| compound | space group | case | functional | directionally averaged hole effective mass (harmonic mean) [m_e] | E_strain [meV atom⁻¹] | mean in-plane stress σ∥ (positive = tensile) [GPa] |
|---|---|---|---|---|---|---|
| Al₆Se₅S | P3m1 | (0001) in-plane biaxial strain of +1.5% | rev-vdW-DF2 | 0.401 | 3.641 | 1.606 |
| Hf₂La₂O₅Se₂ | I4/mmm | (001) in-plane biaxial strain of +0.75% | r2SCAN | 0.593 | 1.319 | 1.621 |